Ru2Cu6Ni (space group #71) / r2SCAN / mean Ru–neighbor distance (12 nearest neighbors) 2.587 angstrom